Relaxed structures from a DFT study of these cases:
- bis(ethylcyclopentadienyl)ruthenium adsorbed on a full inhibitor layer of pyridine (bound by pyridine → pyridine*; 1.9 per nm²) on a disordered RuO2 layer on Ru(0001), with 3.8 OH per nm² (a model of ruthenium's native oxide)
- the reaction Ru(EtCp)2 → C14H17Ru* + H* (by C-H scission, and then H2O leaves to the gas; Ru(EtCp)2 = bis(ethylcyclopentadienyl)ruthenium) at a full inhibitor layer of pyridine (bound by pyridine → pyridine*; 1.9 per nm²) on a disordered RuO2 layer on Ru(0001), with 3.8 OH per nm² (a model of ruthenium's native oxide)
- the reaction O-H* + Ru(EtCp)2 → O-Ru(EtCp)* + EtCpH (Ru(EtCp)2 = bis(ethylcyclopentadienyl)ruthenium) at a full inhibitor layer of pyridine (bound by pyridine → pyridine*; 1.9 per nm²) on a disordered RuO2 layer on Ru(0001), with 3.8 OH per nm² (a model of ruthenium's native oxide)
- bis(ethylcyclopentadienyl)ruthenium adsorbed on a full inhibitor layer of pyridine (bound by pyridine → pyridine*; 1.9 per nm²), less one molecule per cell, on a disordered RuO2 layer on Ru(0001), with 3.8 OH per nm² (a model of ruthenium's native oxide)
- the reaction Ru(EtCp)2 → C14H17Ru* + H* (by C-H scission, and then H2O leaves to the gas; Ru(EtCp)2 = bis(ethylcyclopentadienyl)ruthenium) at a full inhibitor layer of pyridine (bound by pyridine → pyridine*; 1.9 per nm²), less one molecule per cell, on a disordered RuO2 layer on Ru(0001), with 3.8 OH per nm² (a model of ruthenium's native oxide)
- the reaction O-H* + Ru(EtCp)2 → O-Ru(EtCp)* + EtCpH (Ru(EtCp)2 = bis(ethylcyclopentadienyl)ruthenium) at a full inhibitor layer of pyridine (bound by pyridine → pyridine*; 1.9 per nm²), less one molecule per cell, on a disordered RuO2 layer on Ru(0001), with 3.8 OH per nm² (a model of ruthenium's native oxide)

They can include metastable forms and reference structures, such as a clean host or a free molecule. Learned potentials proposed many of the starting structures, and made any amorphous part.

A slab (C24H34N2O35Ru92, net moment 5.2 μB), relaxed in r2SCAN+rVV10 with the first 25 atoms held:
187
Lattice="13.485 0 0 -6.7425 11.6784 0 0 0 27.5" pbc="T T F"
Ru 1.348 0.779 6
Ru 4.045 0.779 6
Ru 6.742 0.779 6
Ru 9.439 0.779 6
Ru 12.136 0.779 6
Ru 0 3.114 6
Ru 2.697 3.114 6
Ru 5.394 3.114 6
Ru 8.091 3.114 6
Ru 10.788 3.114 6
Ru -1.349 5.45 6
Ru 1.348 5.45 6
Ru 4.045 5.45 6
Ru 6.742 5.45 6
Ru 9.439 5.45 6
Ru -2.697 7.786 6
Ru 0 7.786 6
Ru 2.697 7.786 6
Ru 5.394 7.786 6
Ru 8.091 7.786 6
Ru -4.046 10.121 6
Ru -1.349 10.121 6
Ru 1.348 10.121 6
Ru 4.045 10.121 6
Ru 6.742 10.121 6
Ru 5.388 1.562 8.027
Ru 1.342 3.897 8.03
Ru 9.425 3.876 8.022
Ru -2.676 6.222 8.023
Ru -0.023 6.24 8.037
Ru 2.725 6.237 8.048
Ru 8.082 6.245 8.034
Ru -4.044 8.545 8.04
Ru -1.35 8.567 8.043
Ru 1.349 8.567 8.034
Ru 6.743 8.56 8.02
Ru -5.375 10.919 8.034
Ru -2.707 10.893 8.036
Ru 0.008 1.538 8.075
Ru 10.783 1.532 8.079
Ru 2.67 1.565 8.073
Ru 8.102 1.551 8.079
Ru -1.357 3.897 8.059
Ru 4.045 3.901 8.054
Ru 6.751 3.872 8.056
Ru 5.398 6.222 8.057
Ru 4.071 8.595 8.071
Ru -0.003 10.895 8.058
Ru 2.713 10.882 8.096
Ru 5.391 10.916 8.063
Ru 9.436 5.417 10.02
Ru 1.342 5.523 10.028
Ru 6.677 0.745 10.107
Ru 4.043 0.868 10.112
Ru 5.388 3.087 10.112
Ru 10.733 3.085 10.061
Ru -0.026 3.178 10.078
Ru 2.624 3.171 10.141
Ru 6.762 5.404 10.085
Ru 4.089 5.465 10.149
Ru -2.701 7.723 10.083
Ru 5.418 7.712 10.15
Ru -0.024 7.796 10.11
Ru 2.765 7.794 10.099
Ru 8.153 7.786 10.129
Ru 1.242 10.024 10.14
Ru -3.987 10.059 10.101
Ru -1.311 10.126 10.138
Ru 6.82 10.251 10.053
Ru 1.314 0.832 10.228
Ru 12.169 0.846 10.211
Ru 9.433 0.854 10.227
Ru 8.112 3.034 10.172
Ru -1.304 5.45 10.218
Ru 4.238 10.07 10.282
O 2.583 10.739 11.396
O -0.675 4.217 11.778
O -2.773 9.808 11.824
O 9.022 2.103 11.91
O 9.518 5.023 11.92
O 6.526 0.529 12.016
O 4.03 1.296 11.997
O 1.167 6.021 11.991
O 2.294 3.433 12.1
O 6.716 5.067 12.059
O 5.613 7.482 12.082
O 2.957 7.925 12.078
O 11.976 1.208 12.164
O 8.422 7.639 12.153
Ru 6.804 8.976 12.241
O 5.084 10.035 12.23
O 1.343 1.045 12.252
Ru 6.527 11.445 12.344
Ru -3.902 11.5 12.337
Ru 4.173 3.239 12.379
O 4.121 5.285 12.37
Ru 7.05 2.324 12.618
Ru -3.033 7.95 12.626
Ru -2.177 5.411 12.732
Ru -0.304 7.41 12.656
Ru 1.651 9.32 12.651
Ru -0.86 10.37 12.748
O -5.413 10.292 12.904
Ru 0.857 4.457 13.133
Ru 8.166 5.786 13.121
Ru 2.632 6.407 13.247
Ru 5.727 6.062 13.454
O 5.462 2.697 13.582
O -1.459 8.626 13.565
O 8.049 3.85 13.681
O 11.014 3.817 13.843
O -0.53 5.757 13.795
O -3.462 6.439 13.809
O 1.246 7.788 13.814
O 0.716 10.504 13.779
O 0.166 2.91 13.887
O -2.504 11.138 13.86
Ru 9.496 2.553 14.026
H 7.911 0.464 14.064
Ru 11.964 2.059 14.084
H 4.437 0.283 14.34
O 7.806 1.428 14.262
O 12.912 0.221 14.378
O 7.201 6.89 14.363
O 10.427 0.966 14.493
O 4.211 6.998 14.462
O 2.268 4.832 14.583
H 5.417 11.325 14.588
H 5.657 3.949 14.69
H 2.653 2.202 14.791
O 5.555 4.879 14.964
H -4.655 11.259 15.135
H 4.171 6.456 15.267
H 1.802 5.148 15.368
H 9.557 5.106 15.486
H -0.973 4.544 15.599
C 2.396 1.717 15.721
H -0.627 11.371 15.695
C 2.09 0.337 15.903
H -2.201 9.312 15.932
N 9.307 3.107 15.969
H 7.627 9.428 16.009
N -1.32 2.557 16.055
H -0.494 8.973 16.141
H 6.162 2.329 16.224
C 9.278 4.417 16.272
C -1.029 3.822 16.405
C 5.825 0.155 16.626
H 9.001 1.165 16.585
C -1.469 8.9 16.628
H 11.863 0.612 16.655
H -4.268 9.137 16.707
H -1.692 7.839 16.763
C 5.865 1.554 16.913
C 8.986 2.199 16.904
C 12.079 1.612 17.001
C 2.25 2.367 16.983
C -5.32 9.299 16.951
Ru 3.813 0.885 17.177
H 2.428 3.414 17.18
C 1.754 0.112 17.27
H 7.776 8.395 17.422
C 8.917 4.857 17.531
C -0.854 4.181 17.73
H 8.89 5.922 17.721
C -1.36 11.135 17.794
C 1.866 1.375 17.942
C -5.492 10.509 17.861
H -0.642 5.216 17.969
C -1.495 9.651 17.953
H 6.924 10.633 18.087
C 8.644 2.577 18.188
C 5.464 1.732 18.273
C 12.24 1.908 18.341
C 8.597 3.926 18.509
H -2.423 9.438 18.495
H -0.681 9.292 18.597
C -0.974 3.215 18.718
C 5.165 0.44 18.814
H 5.394 2.676 18.794
H -5.003 10.336 18.826
H 8.38 1.812 18.906
H 1.677 1.547 18.992
H 12.155 1.114 19.071
H 8.307 4.245 19.503
H 4.83 0.234 19.82
H -0.848 3.474 19.762

A slab (C24H34N2O35Ru92, net moment 5.1 μB), relaxed in r2SCAN+rVV10 with the first 25 atoms held:
187
Lattice="13.485 0 0 -6.7425 11.6784 0 0 0 27.5" pbc="T T F"
Ru 1.348 0.779 6
Ru 4.045 0.779 6
Ru 6.742 0.779 6
Ru 9.439 0.779 6
Ru 12.136 0.779 6
Ru 0 3.114 6
Ru 2.697 3.114 6
Ru 5.394 3.114 6
Ru 8.091 3.114 6
Ru 10.788 3.114 6
Ru -1.349 5.45 6
Ru 1.348 5.45 6
Ru 4.045 5.45 6
Ru 6.742 5.45 6
Ru 9.439 5.45 6
Ru -2.697 7.786 6
Ru 0 7.786 6
Ru 2.697 7.786 6
Ru 5.394 7.786 6
Ru 8.091 7.786 6
Ru -4.046 10.121 6
Ru -1.349 10.121 6
Ru 1.348 10.121 6
Ru 4.045 10.121 6
Ru 6.742 10.121 6
Ru 5.387 1.561 8.027
Ru 1.344 3.897 8.032
Ru 9.427 3.876 8.019
Ru -2.675 6.222 8.023
Ru -0.023 6.239 8.039
Ru 8.083 6.246 8.033
Ru -4.043 8.546 8.041
Ru -1.35 8.566 8.045
Ru 1.349 8.565 8.035
Ru 6.743 8.559 8.019
Ru -5.374 10.918 8.035
Ru -2.707 10.894 8.037
Ru 0.009 1.537 8.077
Ru 10.784 1.531 8.077
Ru 2.67 1.566 8.076
Ru 8.103 1.551 8.074
Ru -1.357 3.896 8.06
Ru 4.044 3.9 8.056
Ru 6.75 3.872 8.053
Ru 2.724 6.237 8.05
Ru 5.397 6.223 8.055
Ru 4.07 8.595 8.071
Ru -0.004 10.894 8.057
Ru 2.713 10.881 8.094
Ru 5.392 10.916 8.062
Ru 9.439 5.416 10.017
Ru 1.34 5.524 10.033
Ru 6.678 0.744 10.103
Ru 4.042 0.868 10.113
Ru 5.393 3.085 10.112
Ru 10.729 3.083 10.061
Ru -0.027 3.18 10.078
Ru 6.762 5.404 10.079
Ru 4.089 5.466 10.148
Ru -2.7 7.725 10.085
Ru 5.421 7.713 10.147
Ru -0.025 7.796 10.113
Ru 2.768 7.794 10.103
Ru 8.156 7.787 10.128
Ru 1.243 10.025 10.138
Ru -3.981 10.057 10.105
Ru -1.309 10.127 10.139
Ru 6.821 10.247 10.052
Ru 1.313 0.831 10.237
Ru 12.169 0.847 10.207
Ru 9.436 0.854 10.221
Ru 8.107 3.035 10.163
Ru 2.623 3.169 10.153
Ru -1.306 5.446 10.216
Ru 4.24 10.071 10.282
O 2.583 10.739 11.395
O -0.671 4.219 11.787
O -2.779 9.81 11.839
O 9.053 2.12 11.889
O 9.529 5.027 11.917
O 6.528 0.52 12.005
O 4.024 1.294 11.999
O 6.714 5.07 12.046
O 1.153 6.031 11.998
O 2.277 3.441 12.105
O 5.615 7.488 12.076
O 8.435 7.642 12.148
O 2.961 7.92 12.085
O 11.991 1.221 12.158
Ru 6.811 8.975 12.242
O 5.088 10.038 12.23
O 1.343 1.053 12.258
Ru 6.532 11.448 12.337
Ru -3.907 11.498 12.343
Ru 4.161 3.245 12.378
O 4.112 5.287 12.369
Ru 7.059 2.326 12.586
Ru -3.028 7.954 12.64
Ru 1.652 9.318 12.645
Ru -2.172 5.419 12.737
Ru -0.314 7.422 12.675
Ru -0.863 10.369 12.755
O -5.415 10.296 12.909
Ru 0.851 4.466 13.147
Ru 8.17 5.787 13.107
Ru 2.622 6.404 13.253
Ru 5.72 6.053 13.44
O 5.48 2.707 13.524
O -1.461 8.638 13.6
O 8.042 3.856 13.677
O -0.532 5.766 13.812
O -3.463 6.44 13.814
O 1.247 7.796 13.824
O 0.727 10.515 13.763
O 0.172 2.919 13.919
O 11.017 3.826 13.855
O -2.511 11.155 13.881
H 7.929 0.452 14.013
Ru 9.505 2.558 14.014
Ru 11.968 2.062 14.082
O 7.83 1.419 14.21
H 4.428 0.322 14.318
O 7.19 6.907 14.328
O 12.919 0.233 14.367
O 10.438 0.964 14.467
O 4.207 6.952 14.478
O 2.239 4.861 14.617
H 5.427 11.336 14.582
H 6.216 4.101 14.812
H 2.095 0.853 14.941
O 5.602 4.84 14.935
H 4.159 6.415 15.285
H 5.903 1.237 15.397
H 1.753 5.231 15.367
H 9.506 5.09 15.518
H -4.169 9.901 15.51
H -1.043 4.533 15.645
H 6.824 9.877 15.737
H -1.146 10.171 15.895
C 2.049 0.884 16.02
N 9.273 3.079 15.958
N -1.359 2.534 16.063
H 7.488 8.311 16.185
C 9.206 4.383 16.281
H 1.282 10.694 16.257
H 1.883 3.071 16.41
C -1.115 3.8 16.44
H 8.981 1.122 16.534
C 5.687 1.231 16.454
C 7.45 9.363 16.469
C -4.638 9.987 16.494
H 11.865 0.569 16.625
H 0.928 9.012 16.602
C 1.903 2.067 16.804
C 8.928 2.149 16.865
H 5.376 3.409 16.868
C 0.738 10.035 16.935
C -0.759 10.35 16.901
C -4.683 11.427 16.892
C 12.033 1.572 16.99
C 5.443 2.397 17.243
H -4 9.438 17.195
C 5.691 0.08 17.308
Ru 3.735 1.07 17.413
H 6.967 9.45 17.447
C 8.781 4.794 17.531
H -1.297 9.665 17.566
H 8.722 5.855 17.737
C -1.007 4.145 17.775
H 1.144 10.158 17.944
H -0.835 5.181 18.038
C 8.518 2.498 18.137
C 1.905 0.246 18.228
C 1.814 1.674 18.177
C 12.132 1.851 18.34
C 8.432 3.841 18.477
C 5.453 0.552 18.641
C 5.3 1.976 18.602
C -1.143 3.161 18.744
H 8.228 1.717 18.826
H 1.704 2.336 19.023
H 12.048 1.043 19.053
H -4.87 11.317 19.122
H 5.1 2.617 19.448
H 8.081 4.138 19.458
H -1.355 11.608 19.523
H -1.073 3.409 19.797

A slab (C10H16N2O35Ru91, net moment 5.5 μB), relaxed in r2SCAN+rVV10 with the first 25 atoms held:
154
Lattice="13.485 0 0 -6.7425 11.6784 0 0 0 27.5" pbc="T T F"
Ru 1.348 0.779 6
Ru 4.045 0.779 6
Ru 6.742 0.779 6
Ru 9.439 0.779 6
Ru 12.136 0.779 6
Ru 0 3.114 6
Ru 2.697 3.114 6
Ru 5.394 3.114 6
Ru 8.091 3.114 6
Ru 10.788 3.114 6
Ru -1.349 5.45 6
Ru 1.348 5.45 6
Ru 4.045 5.45 6
Ru 6.742 5.45 6
Ru 9.439 5.45 6
Ru -2.697 7.786 6
Ru 0 7.786 6
Ru 2.697 7.786 6
Ru 5.394 7.786 6
Ru 8.091 7.786 6
Ru -4.046 10.121 6
Ru -1.349 10.121 6
Ru 1.348 10.121 6
Ru 4.045 10.121 6
Ru 6.742 10.121 6
Ru 5.388 1.562 8.028
Ru 1.342 3.898 8.03
Ru 9.426 3.876 8.021
Ru -2.676 6.223 8.023
Ru -0.023 6.24 8.038
Ru 2.724 6.237 8.049
Ru 8.083 6.246 8.034
Ru -4.044 8.547 8.045
Ru -1.352 8.566 8.044
Ru 1.348 8.565 8.035
Ru 6.743 8.56 8.02
Ru -5.372 10.917 8.034
Ru -2.707 10.894 8.037
Ru 0.008 1.538 8.076
Ru 10.783 1.531 8.078
Ru 2.67 1.566 8.072
Ru 8.102 1.551 8.077
Ru -1.357 3.896 8.059
Ru 4.046 3.901 8.053
Ru 6.751 3.872 8.056
Ru 5.398 6.222 8.057
Ru 4.071 8.595 8.071
Ru -0.003 10.896 8.058
Ru 2.714 10.881 8.095
Ru 5.393 10.916 8.063
Ru 9.436 5.417 10.018
Ru 1.34 5.524 10.029
Ru 6.677 0.746 10.105
Ru 4.041 0.867 10.107
Ru 5.391 3.087 10.113
Ru 10.732 3.084 10.06
Ru -0.027 3.178 10.077
Ru 2.623 3.171 10.141
Ru 6.761 5.404 10.083
Ru 4.088 5.465 10.147
Ru -2.701 7.723 10.088
Ru -0.028 7.798 10.111
Ru 2.767 7.794 10.1
Ru 8.153 7.787 10.133
Ru 1.245 10.025 10.137
Ru -3.973 10.057 10.113
Ru -1.306 10.128 10.131
Ru 6.823 10.249 10.054
Ru 1.316 0.831 10.224
Ru 12.17 0.847 10.211
Ru 9.434 0.853 10.224
Ru 8.11 3.035 10.167
Ru -1.305 5.449 10.213
Ru 5.418 7.711 10.15
Ru 4.241 10.069 10.282
O 2.586 10.738 11.393
O -0.68 4.222 11.779
O 9.026 2.098 11.905
O 9.514 5.021 11.916
O -2.805 9.806 11.857
O 6.522 0.517 12.01
O 4.015 1.306 11.988
O 1.152 6.033 11.992
O 2.282 3.442 12.094
O 6.709 5.063 12.054
O 5.616 7.48 12.082
O 2.961 7.922 12.082
O 1.336 1.047 12.243
O 11.978 1.211 12.164
O 8.421 7.633 12.156
Ru 6.806 8.976 12.243
O 5.084 10.031 12.232
Ru 6.523 11.444 12.345
Ru 4.16 3.249 12.374
O 4.112 5.29 12.364
Ru -3.907 11.509 12.357
Ru 7.047 2.317 12.608
Ru -3.04 7.946 12.642
Ru 1.654 9.315 12.644
Ru -2.181 5.412 12.729
Ru -0.32 7.428 12.673
Ru -0.864 10.352 12.747
O -5.42 10.298 12.905
Ru 0.85 4.465 13.133
Ru 8.16 5.776 13.119
Ru 2.622 6.405 13.247
Ru 5.72 6.053 13.451
O 5.452 2.681 13.567
O -1.475 8.631 13.603
O 8.039 3.838 13.67
O 10.997 3.812 13.833
O -0.539 5.761 13.799
O -3.469 6.427 13.813
O 1.245 7.791 13.816
O 0.719 10.503 13.763
O 0.163 2.919 13.896
O -2.434 11.245 13.864
Ru 9.488 2.535 14.013
H 7.89 0.447 14.051
H 4.608 0.467 14.07
Ru 11.956 2.064 14.079
O 7.796 1.413 14.25
O 12.95 0.258 14.384
O 7.194 6.88 14.358
O 10.43 0.953 14.482
O 4.204 6.984 14.464
O 2.269 4.824 14.574
H 5.49 11.339 14.637
H 5.721 3.942 14.708
O 5.549 4.867 14.956
H 4.162 6.438 15.265
H 1.82 5.132 15.372
H 9.596 5.066 15.516
H -0.986 4.554 15.584
N -1.344 2.571 16.048
N 9.263 3.071 15.955
C 9.243 4.377 16.272
C -1.021 3.83 16.39
H 8.87 1.131 16.522
H 11.801 0.635 16.658
C 8.843 2.161 16.85
C 12.067 1.626 16.996
C 8.788 4.814 17.503
C -0.771 4.179 17.705
H 8.767 5.877 17.702
H -0.527 5.208 17.937
C 8.391 2.535 18.1
C 12.31 1.91 18.328
C 8.352 3.884 18.433
C -0.846 3.208 18.693
H 8.056 1.772 18.79
H 12.239 1.116 19.058
H 7.978 4.202 19.399
H -0.65 3.457 19.729

A slab (C10H16N2O35Ru91, net moment 5.6 μB), relaxed in r2SCAN+rVV10 with the first 25 atoms held:
154
Lattice="13.485 0 0 -6.7425 11.6784 0 0 0 27.5" pbc="T T F"
Ru 1.348 0.779 6
Ru 4.045 0.779 6
Ru 6.742 0.779 6
Ru 9.439 0.779 6
Ru 12.136 0.779 6
Ru 0 3.114 6
Ru 2.697 3.114 6
Ru 5.394 3.114 6
Ru 8.091 3.114 6
Ru 10.788 3.114 6
Ru -1.349 5.45 6
Ru 1.348 5.45 6
Ru 4.045 5.45 6
Ru 6.742 5.45 6
Ru 9.439 5.45 6
Ru -2.697 7.786 6
Ru 0 7.786 6
Ru 2.697 7.786 6
Ru 5.394 7.786 6
Ru 8.091 7.786 6
Ru -4.046 10.121 6
Ru -1.349 10.121 6
Ru 1.348 10.121 6
Ru 4.045 10.121 6
Ru 6.742 10.121 6
Ru 5.387 1.562 8.028
Ru 1.342 3.898 8.03
Ru 9.426 3.876 8.021
Ru -2.675 6.223 8.023
Ru -0.023 6.241 8.038
Ru 2.724 6.237 8.048
Ru 8.083 6.247 8.034
Ru -4.044 8.547 8.045
Ru -1.353 8.566 8.043
Ru 1.348 8.565 8.035
Ru 6.743 8.56 8.02
Ru -5.372 10.917 8.034
Ru -2.707 10.894 8.036
Ru 0.008 1.538 8.076
Ru 10.783 1.531 8.078
Ru 2.67 1.565 8.072
Ru 8.102 1.551 8.077
Ru -1.357 3.896 8.059
Ru 4.045 3.901 8.053
Ru 6.751 3.872 8.056
Ru 5.398 6.222 8.057
Ru 4.071 8.595 8.072
Ru -0.002 10.896 8.057
Ru 2.714 10.882 8.095
Ru 5.393 10.916 8.064
Ru 9.436 5.417 10.018
Ru 1.341 5.524 10.029
Ru 6.677 0.746 10.105
Ru 4.041 0.866 10.107
Ru 5.389 3.087 10.113
Ru 10.731 3.084 10.06
Ru -0.027 3.178 10.077
Ru 2.623 3.171 10.14
Ru 6.761 5.403 10.083
Ru 4.088 5.465 10.147
Ru -2.701 7.723 10.089
Ru -0.028 7.799 10.111
Ru 2.767 7.793 10.101
Ru 8.153 7.787 10.134
Ru 1.245 10.025 10.137
Ru -3.971 10.057 10.115
Ru -1.305 10.129 10.129
Ru 6.824 10.247 10.054
Ru 1.316 0.831 10.224
Ru 12.17 0.847 10.211
Ru 9.434 0.853 10.224
Ru 8.111 3.035 10.167
Ru -1.304 5.449 10.213
Ru 5.418 7.711 10.15
Ru 4.241 10.068 10.281
O 2.587 10.738 11.393
O -0.682 4.221 11.778
O 9.022 2.096 11.906
O 9.512 5.02 11.916
O -2.81 9.805 11.859
O 6.521 0.517 12.01
O 4.014 1.304 11.988
O 1.152 6.032 11.991
O 2.284 3.44 12.094
O 6.71 5.063 12.054
O 5.618 7.478 12.083
O 2.962 7.92 12.083
O 1.335 1.047 12.243
O 11.977 1.209 12.163
O 8.42 7.631 12.157
Ru 6.806 8.975 12.243
O 5.084 10.03 12.232
Ru 6.523 11.442 12.344
Ru 4.162 3.247 12.375
O 4.112 5.289 12.364
Ru -3.909 11.509 12.359
Ru 7.044 2.317 12.61
Ru -3.041 7.945 12.643
Ru 1.655 9.314 12.643
Ru -2.181 5.411 12.729
Ru -0.321 7.427 12.673
Ru -0.866 10.35 12.745
O -5.421 10.297 12.907
Ru 0.85 4.463 13.131
Ru 8.16 5.774 13.123
Ru 2.622 6.403 13.247
Ru 5.719 6.051 13.452
O 5.449 2.676 13.571
O -1.475 8.63 13.604
O 8.038 3.838 13.674
O 10.995 3.811 13.834
O -0.539 5.759 13.797
O -3.469 6.426 13.814
O 1.246 7.79 13.815
O 0.719 10.502 13.759
O 0.162 2.918 13.895
O -2.432 11.244 13.863
Ru 9.486 2.533 14.014
H 7.889 0.445 14.051
H 4.612 0.466 14.068
Ru 11.954 2.063 14.079
O 7.794 1.411 14.252
O 12.949 0.258 14.382
O 7.193 6.874 14.364
O 10.428 0.951 14.48
O 4.203 6.982 14.466
O 2.269 4.821 14.573
H 5.489 11.338 14.637
H 5.719 3.938 14.706
O 5.55 4.864 14.956
H 4.161 6.435 15.267
H 1.822 5.127 15.372
H 9.603 5.062 15.522
H -0.982 4.551 15.582
N -1.342 2.569 16.047
N 9.263 3.067 15.957
C 9.251 4.372 16.278
C -1.015 3.827 16.388
H 8.862 1.126 16.517
H 11.797 0.634 16.658
C 8.841 2.155 16.849
C 12.069 1.624 16.995
C 8.803 4.806 17.512
C -0.757 4.175 17.702
H 8.789 5.868 17.717
H -0.509 5.202 17.934
C 8.395 2.527 18.103
C 12.318 1.907 18.326
C 8.365 3.874 18.441
C -0.831 3.203 18.69
H 8.058 1.763 18.79
H 12.248 1.112 19.057
H 7.997 4.19 19.409
H -0.629 3.451 19.725

A slab (C24H34N2O35Ru92, net moment 4.5 μB), relaxed in r2SCAN+rVV10 with the first 25 atoms held:
187
Lattice="13.485 0 0 -6.7425 11.6784 0 0 0 27.5" pbc="T T F"
Ru 1.348 0.779 6
Ru 4.045 0.779 6
Ru 6.742 0.779 6
Ru 9.439 0.779 6
Ru 12.136 0.779 6
Ru 0 3.114 6
Ru 2.697 3.114 6
Ru 5.394 3.114 6
Ru 8.091 3.114 6
Ru 10.788 3.114 6
Ru -1.349 5.45 6
Ru 1.348 5.45 6
Ru 4.045 5.45 6
Ru 6.742 5.45 6
Ru 9.439 5.45 6
Ru -2.697 7.786 6
Ru 0 7.786 6
Ru 2.697 7.786 6
Ru 5.394 7.786 6
Ru 8.091 7.786 6
Ru -4.046 10.121 6
Ru -1.349 10.121 6
Ru 1.348 10.121 6
Ru 4.045 10.121 6
Ru 6.742 10.121 6
Ru 5.395 1.566 8.022
Ru 1.344 3.896 8.031
Ru 6.757 3.871 8.046
Ru 9.43 3.881 8.018
Ru -2.676 6.23 8.026
Ru -0.021 6.243 8.037
Ru 8.084 6.247 8.035
Ru -4.044 8.548 8.038
Ru 1.35 8.565 8.04
Ru 6.74 8.557 8.016
Ru -5.378 10.913 8.041
Ru 0.002 1.547 8.063
Ru 8.107 1.548 8.071
Ru 10.786 1.537 8.074
Ru 2.68 1.569 8.055
Ru -1.356 3.898 8.061
Ru 4.052 3.893 8.062
Ru 2.729 6.234 8.051
Ru 5.394 6.213 8.057
Ru -1.348 8.58 8.073
Ru 4.072 8.586 8.073
Ru -2.698 10.892 8.051
Ru -0.023 10.882 8.067
Ru 2.704 10.882 8.093
Ru 5.385 10.92 8.058
Ru 9.452 5.431 10.02
Ru 1.343 5.513 10.026
Ru 6.798 10.259 10.046
Ru 6.703 0.735 10.108
Ru 1.335 0.812 10.138
Ru 4.054 0.846 10.077
Ru 8.104 3.029 10.148
Ru 2.614 3.139 10.141
Ru 5.455 3.067 10.129
Ru 10.734 3.092 10.063
Ru -0.026 3.186 10.076
Ru 6.77 5.394 10.08
Ru -2.692 7.76 10.109
Ru -0.014 7.793 10.129
Ru 2.782 7.778 10.117
Ru 8.17 7.781 10.136
Ru 1.234 10.025 10.147
Ru -4.049 10.101 10.079
Ru 9.444 0.861 10.209
Ru 12.179 0.857 10.221
Ru -1.301 5.446 10.205
Ru 4.1 5.433 10.162
Ru 5.41 7.683 10.154
Ru -1.362 10.105 10.223
Ru 4.222 10.049 10.261
O 2.615 10.756 11.351
O -0.631 4.205 11.788
O 9.08 2.175 11.875
O 9.586 5.07 11.923
O 6.683 0.529 12.02
O 4.053 1.15 12.018
O 1.235 5.971 12
O 2.311 3.353 12.105
O 6.801 5.036 12.053
O 5.607 7.393 12.08
O 8.467 7.685 12.145
O 3.037 7.824 12.102
O -2.442 10.08 12.105
O 1.259 0.942 12.171
O 11.939 1.198 12.188
Ru 6.752 8.919 12.188
O 4.999 9.942 12.21
Ru 4.192 3.128 12.295
Ru 6.418 11.384 12.333
O 4.193 5.175 12.407
Ru -3.956 11.456 12.429
Ru 7.14 2.379 12.577
Ru 1.79 9.233 12.607
Ru -2.122 5.455 12.735
Ru -0.185 7.38 12.674
Ru -2.904 8.102 12.656
Ru -0.577 10.387 12.824
O -5.543 10.23 12.852
Ru 0.904 4.414 13.136
Ru 8.225 5.827 13.11
Ru 2.703 6.31 13.27
Ru 5.779 5.994 13.452
O -1.276 8.639 13.634
O 5.424 2.479 13.707
O 8.095 3.878 13.687
O 11.089 3.842 13.843
O -0.461 5.746 13.812
O -3.388 6.545 13.77
O 1.361 7.733 13.83
O 1.094 10.499 13.789
H 8.156 0.492 13.95
H 5.255 1.509 13.903
O 0.232 2.869 13.906
Ru 9.561 2.612 14.033
Ru 12.008 2.046 14.097
O 7.904 1.413 14.226
O 12.928 0.198 14.404
O 7.232 6.875 14.37
C -3.928 11.399 14.385
O -1.29 11.595 14.412
O 10.478 1.003 14.546
O 4.269 6.9 14.498
O 2.321 4.741 14.608
H 5.43 11.318 14.639
H 5.697 3.862 14.694
H 6.321 0.151 14.767
H 2.129 1.809 14.822
O 5.631 4.792 14.969
H -3.355 9.314 15.04
C 2.358 0.816 15.185
H 4.249 6.31 15.269
C -3.759 10.287 15.292
H 1.845 5.085 15.375
H 9.537 5.154 15.472
H -0.903 4.539 15.579
H 6.664 1.743 16.019
N 9.394 3.144 15.958
H -0.72 9.197 15.991
N -1.231 2.555 16.06
H 1.01 10.982 16.11
Ru 4.155 0.211 16.332
C 9.309 4.453 16.264
C -0.893 3.816 16.387
C 2.017 0.312 16.475
C -4.349 10.604 16.545
H 9.222 1.195 16.588
H 0.815 8.581 16.583
H 11.946 0.62 16.686
C 6.037 1.329 16.797
C -0.017 9.244 16.825
C 9.139 2.226 16.907
C 12.226 1.612 17.014
C 0.483 10.672 17.016
H 4.615 2.995 17.158
H 1.537 0.878 17.261
H 8.095 8.931 17.252
C -0.589 11.667 17.335
C 4.942 1.992 17.389
C 8.946 4.876 17.53
C -4.62 9.614 17.632
C -0.574 4.165 17.688
H 8.866 5.939 17.717
H -0.513 8.867 17.724
H -3.726 9.001 17.781
H 1.227 10.702 17.825
H -0.32 5.194 17.906
C 8.788 2.589 18.194
C 4.34 1.065 18.299
C -0.95 1.896 18.332
C -1.647 11.521 18.272
C 8.678 3.936 18.515
C -0.596 3.194 18.681
H -6.014 10.779 18.81
H 3.478 1.263 18.918
H 8.582 1.814 18.921
C -5.085 10.221 18.948
H -1.854 10.638 18.859
H 12.493 1.105 19.069
H -4.342 10.904 19.361
H 8.382 4.244 19.51
H -0.351 3.444 19.706
H -5.275 9.442 19.688
